Calculations on Pt$_2$S$_2$Te$_4$Zr (space group P3m1, #156) with r2SCAN+rVV10 yield a density of states within about 0.2 eV of the Fermi energy of 0.384 states/eV per atom.